DFT results

## Sc4AgZn5 (space group P4/mmm), (110) slab, 9.3 Å film
PBEsol results
surface energy per unit area: 1.32 J/m^2

## Hf2NbC3 (space group P-3m1), (10-10) slab, 5.6 Å film
HSE06 results
remark: doubtful: it includes the strain energy of another functional's geometry
surface energy per unit area: 3.69 J/m^2

## La6Co2N (space group C2/m), (010) surface, 3.8 Å film
HSE06 results
remark: doubtful: it includes the strain energy of another functional's geometry
surface energy per unit area: 0.72 J/m^2

## VPdS2 (space group P-6m2), (11-20) surface, 6.1 Å film
PBEsol results
surface energy per unit area: 1.25 J/m^2